First-principles data

Mg3Cu2 in P4132, (1 1 0) surface by r2SCAN meta-GGA → surface energy 1.1 J/m²
VO2 in P21/c, (11-1) surface by r2SCAN meta-GGA → surface energy 0.7 J/m²
PbGe51 in R3, (10-11) surface by r2SCAN meta-GGA (remark: may be polar) → surface energy 1.1 J/m²
high-temperature yttrium borate in C2/c, (3 0 -1) surface by r2SCAN meta-GGA → surface energy 0.7 J/m²
Th4O7 in Fd-3m, (3 3 1) surface by r2SCAN+rVV10 → surface energy 1.4 J/m²
MgHfN2 in I41/amd, (1 0 0) surface by r2SCAN meta-GGA → surface energy 1.4 J/m²
NiAs-type magnesium telluride, (21-30) surface by r2SCAN+rVV10 → surface energy 0.6 J/m²
Nb3O4N2 in I4/mcm, (0 0 1) surface by r2SCAN meta-GGA (remark: perhaps lowered by a distortion) → surface energy 2.0 J/m²
Ba23HgSb8(BO3)8 in P3m1, (10-13) surface by r2SCAN meta-GGA (remark: may be polar) → surface energy 0.6 J/m²
BaBe2N2 in I4/mcm, (0 0 1) surface by r2SCAN meta-GGA (remark: may be polar) → surface energy 1.7 J/m²
HfCo2 in P63/mmc, (10-13) surface by r2SCAN meta-GGA → surface energy 2.4 J/m²
Li10BaLa4Al4SiO20 in Cm, (1 0 0) surface by r2SCAN meta-GGA → surface energy 1.2 J/m²
manganese pyroantimonate in Fd-3m, (1 0 0) surface by r2SCAN+U → surface energy 0.9 J/m²
CuSiP2 in I-42d, (1 1 2) surface by r2SCAN meta-GGA → surface energy 0.9 J/m²
Ba3Cu4P2 in P-3m1, (11-26) surface by r2SCAN+rVV10 → surface energy 0.8 J/m²
Ir3B in P63/mmc, (20-21) surface by r2SCAN meta-GGA → surface energy 2.2 J/m²
Ac3BC2N in Cmcm, (1 3 0) surface by r2SCAN meta-GGA → surface energy 0.7 J/m²
Al5Mo7N14 in Cmcm, (1 1 1) surface by r2SCAN meta-GGA → surface energy 2.7 J/m²
Zr3SbO8 in P1, (3 1 -1) surface by r2SCAN meta-GGA → surface energy 1.1 J/m²
AgHF2 in P-6m2, (20-21) surface by r2SCAN meta-GGA → surface energy 0.3 J/m²
lead(II) oxide in Im-3, (1 1 1) surface by r2SCAN meta-GGA → surface energy 0.2 J/m²
Ni2In2Al in P-3m1, (01-11) surface, no spin by DFT (PBEsol) → surface energy 1.4 J/m²
SmRu2Ge2 in I4/mmm, (0 0 1) surface, another cut by r2SCAN meta-GGA → surface energy 1.4 J/m²
W7Ni8Pd9 in Pmmm, (0 0 1) surface, no spin by r2SCAN meta-GGA → surface energy 1.9 J/m²
LaCuSb2 in P4/nmm, (103) surface by r2SCAN+rVV10 → surface energy 1.0 J/m²
Nb5Se2S2 in P42/n, (1 1 0) surface by r2SCAN meta-GGA → surface energy 0.7 J/m²
Ca2BiTaO6 in R3, (01-12) surface by r2SCAN meta-GGA → surface energy 0.8 J/m²
Li2HgAl2S5 in C2, (1 0 -2) surface by r2SCAN meta-GGA → surface energy 0.6 J/m²
Ag2Al2TeS3 in C2, (1 0 1) surface by r2SCAN meta-GGA → surface energy 0.5 J/m²
bismuth titanate in Pc, (3 1 1) surface by r2SCAN meta-GGA → surface energy 0.9 J/m²
La3CBi in Pm-3m, (2 1 0) surface by r2SCAN+rVV10 → surface energy 1.0 J/m²
tellurium monoiodide in P-3m1, (11-22) surface by r2SCAN+D4 → surface energy 0.2 J/m²